## diamond cubic Si in Fd-3m, C on Si's site next to interstitial N, charge +1, Cs symmetry, local vibrational mode: the 3rd highest of 5, mainly a stretch of Si-C
HSE06 at r2SCAN's lattice results
vibrational wavenumber in the harmonic approximation using a cell with 64 sites and a single k point: 731 cm^-1

## the gas-phase ion-pair formation e⁻ + AsH(OH) → As(OH)⁺ + H⁻ + e⁻
PBE0-D3(BJ)//ωB97X-D3(BJ) results
remark: not checked against measurements
0 K thermochemical threshold energy: 10.64 eV

## bare Ru(0001) slab, reaction Ru(EtCp)(dmpd) → C14H19Ru* + H* (by C-H scission; Ru(EtCp)(dmpd) = (2,4-dimethylpentadienyl)(ethylcyclopentadienyl)ruthenium) at a full inhibitor layer of butylphosphonic acid (bound by BuPO3H2 → PC4H10O3* + ½ H2; 5.7 per nm²), 1.57 nm² cell, gas at 10 Pa
transition-state theory on r2SCAN+rVV10 results
remark: not checked against measurements; a surface atom is drawn up, over an unknown barrier; from a constrained structure, not a true saddle; the reference layer relaxed to a lower form; with estimated vibrations
log10 of the attempt frequency for reaction from the adsorbed state in s⁻¹ at 250 °C: 14.0
log10 of the surface reaction rate constant relative to the adsorbed state, k in s⁻¹, T = 250 °C: -61.0

## In-Ga-Zn oxide (amorphous, 2:1:2 metal atomic ratio), O atom (bonded to 2 In and 2 Zn; 2.86 Å from the defect) at an O vacancy holding one H (charge +1; as H on metal; the missing O was bonded to 3 In and 1 Ga; nearest metals Ga at 1.9 Å, In at 2.2 Å, In at 2.4 Å, In at 2.5 Å and Ga at 3.4 Å)
LAK on r2SCAN geometries results
remark: such values missed their lab check; a learned potential made the glass
oxygen-17 quadrupolar coupling C_Q: 2.53 MHz